Co2(AsO4)Cl [P21/m], for T = 300 K | r2SCAN+U | κph 4.1 W/(m·K) | kL (no isotope scattering) 4.1 W/(m·K) | lattice thermal conductivity including grain-boundary scattering (100 nm grains) 2.7 W/(m·K) | lattice thermal diffusivity 1.8 mm²/s | CV 2.30 MJ/(m³ K) | heat-capacity-weighted anharmonic linewidth-to-frequency ratio in percent 2.6
InGaS3 [P61], at 300 K | r²SCAN | a-axis phonon thermal conductivity κph 3.2 W/(m·K) | κph ∥ b 3.2 W/(m·K) | c-axis phonon thermal conductivity kph 4.3 W/(m·K)